Calculated properties

## Lu1 Se3 (Cmcm)
mBEEF results
density of states within about 0.2 eV of the Fermi level: 0.162 states/eV per atom

## tetragonal TiIr, -2.4% uniaxial strain along [001], other dimensions held
LDA results
density of states within about 0.2 eV of the Fermi level: 0.996 states/eV per atom
mean Fermi velocity: 4.222 10⁵ m/s

## Al1 Ru3 Ti4 (Pmmm)
LDA results
density of states within about 0.2 eV of the Fermi level: 0.504 states/eV per atom

## Al5 Nb1 W2 (I4/mmm)
r²SCAN results
density of states within about 0.2 eV of the Fermi level: 0.478 states/eV per atom
shear modulus (Hill average): 65.56 GPa
Young's modulus (Hill average): 173.9 GPa
elastic constant C11: 215.8 GPa
elastic constant C12: 196.2 GPa
elastic constant C13: 105.3 GPa